Formula, Space group, Functional, Result
francium yttrium selenide (FrYSe₂), #166, PET-MAD-S 1.6+D3(BJ) (machine-learned potential), shear modulus (VRH average) 20.30 GPa; Hill Young's modulus E_H 50.46 GPa; C11 63.52 GPa; C12 16.00 GPa; C13 17.36 GPa; C33 65.61 GPa
indium gallium aluminum phosphide (InGaAlP₃), #44, GFN1-xTB (tight binding), "shear modulus (VRH average) 33.38 GPa; Hill Young's modulus E_H 86.72 GPa; Hill-averaged Poisson ratio 0.299; theoretical Vickers hardness (H_v, empirical model) 5.041 GPa; aggregate compressional wave velocity V_P 5.654 km s⁻¹; polycrystalline shear wave velocity 3.028 km s⁻¹"
LaRh₂B₂N, #139, MACE-MPA-0 (machine-learned potential), shear modulus (VRH average) 86.13 GPa; Hill Young's modulus E_H 225.7 GPa; C11 271.0 GPa; C12 165.7 GPa; C13 133.5 GPa; C33 385.2 GPa
intermetallic TaNb, #227, PET-OMAD-S (machine-learned potential), shear modulus (VRH average) 21.73 GPa; Hill Young's modulus E_H 62.37 GPa; C11 194.7 GPa; C12 143.9 GPa; C44 19.58 GPa; Hill-averaged Poisson ratio 0.435
lanthanum yttrium tantalum oxide (La₂Y₃Ta₂O₁₂), #12, DFT-PBEsol, shear modulus (VRH average) 65.31 GPa; Hill Young's modulus E_H 171.7 GPa; max. Γ phonon freq. (computed cell) 740.8 cm-1; alloy formation enthalpy from the C2/m parent compounds La₅Ta₂O₁₂ and Y₅Ta₂O₁₂ 23.63 meV/atom; Hill-averaged Poisson ratio 0.315; aggregate compressional wave velocity V_P 5.927 km s⁻¹
intermetallic CaSn₂, #164, DFT-r2SCAN, shear modulus (VRH average) 21.41 GPa; Hill Young's modulus E_H 54.67 GPa; C11 83.79 GPa; C12 32.32 GPa; C13 25.78 GPa; C33 48.06 GPa
Cd₄S₃Te, #8, N12, shear modulus (VRH average) 17.22 GPa; Hill Young's modulus E_H 46.51 GPa; Hill-averaged Poisson ratio 0.351; aggregate compressional wave velocity V_P 3.806 km s⁻¹; polycrystalline shear wave velocity 1.826 km s⁻¹
Nb2NiAl3, R-3m, PET-OMat-S (machine-learned potential), shear modulus (VRH average) 104.7 GPa; Hill Young's modulus E_H 255.0 GPa; C11 284.8 GPa; C12 62.01 GPa; C13 93.42 GPa; C33 292.1 GPa
CuHg2GaSe2S2, P1, PET-OMAD-S (machine-learned potential), shear modulus (VRH average) 20.61 GPa; Hill Young's modulus E_H 55.71 GPa; max. Γ phonon freq. (computed cell) 323.9 cm-1; alloy formation enthalpy from the I4̄ parent compounds CuHg₂GaSe₄ and CuHg₂GaS₄ 2.201 meV/atom; Hill-averaged Poisson ratio 0.351; aggregate compressional wave velocity V_P 3.637 km s⁻¹
zirconium nickel arsenide (ZrNiAs), #194, PET-OMat-S (machine-learned potential), shear modulus (VRH average) 74.56 GPa; Hill Young's modulus E_H 192.2 GPa; C11 275.4 GPa; C12 155.5 GPa; C13 80.90 GPa; C33 216.1 GPa
intermetallic HfRuRhIn, #216, SevenNet-0 (machine-learned potential), shear modulus (VRH average) 37.37 GPa; Hill Young's modulus E_H 105.2 GPa; C11 217.0 GPa; C12 177.0 GPa; C44 56.80 GPa; Hill-averaged Poisson ratio 0.408
bismuth scandium aluminum nitride (BiSc₂AlN₄), #47, SevenNet-0 (machine-learned potential), shear modulus (VRH average) 105.2 GPa; Hill Young's modulus E_H 271.6 GPa; Hill-averaged Poisson ratio 0.291; aggregate compressional wave velocity V_P 7.343 km s⁻¹; polycrystalline shear wave velocity 3.990 km s⁻¹; Debye temperature (elastic) 578.9 K